A 2D sheet of SnBiInTe4 (biaxial strain ε∥ = -0.75%) was studied in PBE, where its total energy per atom referenced to zero strain equals 0.967 meV/atom and its average in-plane stress σ2D (+ tensile, − compressive) equals -0.704 N/m.
Within PBE, FePd4 in R-3m, rhombohedral (at the lattice parameters of FeCu4) is found to have a magnetization M of 0.68 μ_B/atom.
Within LDA, 1T-HfSe2 in P-3m1 is found to have a volume per atom of 23.6 Å³/atom.
PbSnSSe in Pmm2, orthorhombic was studied in PBEsol, where its shear modulus (VRH average) equals 24.68 GPa, its Hill-averaged Young's modulus equals 63.15 GPa, its VRH Poisson's ratio equals 0.279, its longitudinal sound speed in the polycrystalline material equals 3.434 km/s, its aggregate shear-wave velocity VS equals 1.900 km/s and its θD from the mean sound velocity equals 211.3 K.
ordered Rb1.5K1.5AgO in Pmmm, orthorhombic was studied in MACE-MPA-0 (machine-learned potential), where its lowest ω_opt(Γ) (< 0 if imaginary) equals 32.09 cm⁻¹.
Within r2SCAN, TiVO4 in Pc (remark: doubtful: it includes the strain energy of another functional's geometry) is found to have an E_f of -2.96 eV atom⁻¹.
Hf3Nb2S10 in I4/mmm, tetragonal was studied in LDA (remark: doubtful: it includes the strain energy of another functional's geometry), where its E_f equals -1.13 eV atom⁻¹.
Within PBE+D3(BJ), ordered MoS1.25Se0.75 in Pm, monoclinic ((001) plane strained biaxially by +1.6%) is found to have a d_max from Se to its first coordination shell of 2.543 angstrom and a relative change in the (001) interplanar spacing of -0.598 %.
Within SCAN, TmNi2Si2 in I4/mmm is found to have a highest spin magnetic moment among all atomic sites of 1.769 μB.
Within PBEsol, B2 ScRu in Pm-3m, cubic is found to have a near-Fermi-level density of states (DOS, window half-width ≈ 0.2 eV) of 0.902 states/eV per atom, a mean Fermi velocity ⟨vF⟩ of 5.301 10⁵ m/s and a melting temperature of 1831 K. In the lab, ScRu (Pm-3m) shows a melting point of 2473 K (B2).
Within PBEsol, TaW2MoSe8 in P3m1, trigonal is found to have a near-Fermi-level density of states (DOS, window half-width ≈ 0.4 eV) of 0.200 states/eV per atom.
Within optB86b-vdW, HfZr4NbN6 in Cm (remark: doubtful: it includes the strain energy of another functional's geometry) is found to have an E_f of -1.86 eV atom⁻¹.